First-principles data

Si3H8 adsorbed on Si-terminated NbSi2(10-12) precovered with 7.8 CH3O per nm², 1.53 nm² cell / rev-vdW-DF2 (remark: the surface itself rearranges; an adsorbed state may be short-lived; it may split as it lands) / longest Si-H bond length within the adsorbate: 1.50 Å / Si-Si bond length within the adsorbate: 2.35 Å
α-Al2O3 (space group R-3c), V on Al's site, neutral, 2 unpaired electrons, 1e20 defects/cm³, averaged over directions / HSE06 (partly with r2SCAN force constants) + T-matrix and Boltzmann transport (remark: the same calculation in r2SCAN missed its lab check; leaves out scattering by the defect's spin or reorientation) / reduction of the lattice thermal conductivity at 300 K: 7.4 % / added thermal resistivity at 300 K: 2.2 m K/kW
4H-silicon carbide (space group P6_3mc), Re(Si), 4H polytype, charge +1, spin 1, on the quasi-cubic site of Si, about C3v symmetry, nucleus: Si with 4 C at 1.88 to 1.90 Å, 3.16 Å from the atom with the most spin, mean of 9 alike / HSE06 (remark: the isotropic part lacks core polarization) / isotropic ²⁹Si hyperfine coupling a: -24.4 MHz / axial ²⁹Si hyperfine coupling b (A∥ = a + 2b): -2.18 MHz
Si-O bond rupture in the Si(CH2SiH3)(OH)2-OSiH3 model cluster by HF2⁻(aq), representing a low-k film or a silane monolayer, 3 further explicit waters, etchant at 1 mol/L, associative path / ωB97M-V/SMD//B3LYP-D4 (remark: this method missed its lab check; the change with temperature is unreliable) / Gibbs energy barrier at 80 °C (largest rise from the reactants or any minimum reached first): 64.8 kJ/mol / log10 of the Eyring rate per bond in s⁻¹ (80 °C, 1 mol/L of etchant): 3.3
complexation reaction [CrO2(OH)2] + C3H4O4 → [CrO2(C3H3O4)(OH)(H2O)] in water, ligand, in any protonation state: malonate / PBE0-D3(BJ)/SMD//B3LYP-D4 with 12 explicit outer waters (remark: not checked against measurements, and ωB97M-V/SMD's mean absolute error on binding constants is 2.5 log units; a species often fell apart among outer waters; a species may have a lower form) / log10 of the equilibrium constant at 25 °C: -9.3
a-InZnO (In:Zn = 1:2), In atom (bonded to 6 O; 2.82 Å from the defect) at interstitial H (charge -1; as a hydroxyl; nearest metals Zn at 2.3 Å, Zn at 2.4 Å, In at 2.8 Å, Zn at 3.0 Å and In at 3.0 Å) / r²SCAN (remark: not checked against measurements; a learned potential made the glass; it may ionize in a larger cell; metals trap two of the electrons, and in HSE06 such forms are almost never as stable as charge +1; without the cell's charged background, about 0.2 eV higher per unit of positive charge; with the core hole its sign may differ) / initial-state In 1s binding-energy shift (relative to its element's mean in the defect-free film): 0.23 eV / initial-state In 1s binding-energy shift (relative to the same atom without the defect): 0.26 eV
aqueous conversion of [TiF2(OH)2(H2O)2]⁻ (distorted octahedral, doublet) to [TiF2(OH)2(H2O)]⁻ (trigonal bipyramidal, doublet), balanced by liquid water / PBE0-D3(BJ)/SMD//B3LYP-D4 with no outer waters (remark: not checked against measurements) / standard Gibbs energy change at 25 °C: -6.4 kJ/mol
amorphous In-Ga-Zn oxide (In:Ga:Zn = 2:1:3), Zn atom (bonded to 4 O; 3.94 Å from the defect) at interstitial H (charge -1; as H on metal; nearest metals Zn at 1.7 Å, Zn at 1.8 Å, Zn at 1.9 Å, Ga at 3.5 Å and In at 3.5 Å) / HSE06 on r2SCAN geometries (remark: such values missed their lab check; a learned potential made the glass; usually not the lowest form at this charge; includes a lasting rearrangement of the glass) / quadrupole coupling C_Q of ⁶⁷Zn: -21.6 MHz
non-crystalline La2O3, reaction La-O + H2 → La-H + H-O of one molecule with one La-O bond, at one 2.44 Å bond picked for a low transition state, with the attacked La bonded to 6 O, and the leaving O to 4 La at angles of 90°, 119° and 137° to the bond, at the transition state / r2SCAN+rVV10 (remark: a learned potential made the glass; the attacked bond doesn't fully break) / Bader charge of the attacked La: 2.08 e / Bader charge of the leaving O: -1.35 e / Bader charge of the molecule's attacking H: -0.39 e / Bader charge of the transferred H: 0.28 e
amorphous In-Zn oxide (In:Zn = 1:3), O atom (bonded to 1 In and 3 Zn; 3.07 Å from the defect) at an O vacancy (charge 0; the missing O was bonded to 2 In and 1 Zn; nearest metals Zn at 1.2 Å, In at 1.9 Å, In at 2.1 Å, Zn at 3.2 Å and Zn at 3.4 Å) / r²SCAN (remark: such values missed their lab check; a learned potential made the glass) / quadrupole coupling C_Q of ¹⁷O: 2.70 MHz / field-gradient asymmetry η: 0.66
bare Si(100), with buckled dimers (p(2×2)), one impact of a neutral 25 eV C atom, incident along the normal, on a line that passes 1.79 Å from Si at the top and 0.84 Å from Si 1.4 Å below the top, slab at 0 K, depths below the host's highest atom, negative above it / r2SCAN molecular dynamics (remark: one trajectory, not a mean) / depth of the projectile (at 18.4 fs): 0.66 Å / depth of the projectile (at 19 fs): 0.74 Å / depth of the projectile (at 39.3 fs): 2.49 Å / depth of the projectile (at 71.4 fs): 3.64 Å / depth of the projectile (at 163.8 fs): 2.69 Å / depth of the projectile (at 286.3 fs): 3.10 Å
polar orthorhombic hafnia (space group Pca2_1), (V(O) + Al(Hf)) complex, charge 0, spin 1/2, on the O site with 4 Hf at a mean 2.18 Å, about C1 symmetry, nucleus: O with 4 Hf at 2.12 to 2.22 Å, 2.21 Å from the atom with the most spin / PBEsol on HSE06 geometries (remark: the electron may be partly the host's own) / isotropic ¹⁷O hyperfine coupling a: -11.3 MHz / axial ¹⁷O hyperfine coupling b (A∥ = a + 2b): -3.42 MHz / quadrupole coupling eQVzz/h of ¹⁷O: -1.35 MHz / net spin on the atom (in its Voronoi cell): 0.057 electrons